Calculated properties

La5Si3 (I4/mcm) by SCAN → spin magnetic moment μ_S on the lanthanum atom 0.39 μ_B
Ge3La5 (P6_3/mcm) by DFT-HSE06 → spin magnetic moment μ_S on the lanthanum atom 0.13 μ_B
C15 LaRu2 (Fd-3m) by vdW-DF3-opt2 → spin magnetic moment μ_S on the lanthanum atom 0.00 μ_B, spin magnetic moment μ_S on the ruthenium atom 0.00 μ_B